| Crystal | Symmetry | Functional | Remark | Polycrystalline shear wave velocity [km s⁻¹] | Θ_D (elastic) [K] |
|---|---|---|---|---|---|
| MgHgS2 | Cm | GGA-PBEsol | - | 1.822 | 212.5 |
| Ag2PbI4 | C2/m | GFN1-xTB (tight binding) | doubtful: it relaxed to a cell whose proportions differ from the given one's by over 8% | 1.131 | 114.2 |